Calculations on a monoclinic ordered BiSbS1.5Te1.5(010) slab in Cm (6.2 Å thin film) with PBE (remark: doubtful: the cell's symmetry or starting geometry may have kept it from a lower structure) yield an E_vac − E_VBM of 4.64 eV.
With HSE06, we obtain for a zincblende CdO(110) slab (5.4 Å thin film) an E_vac − E_VBM of 6.37 eV.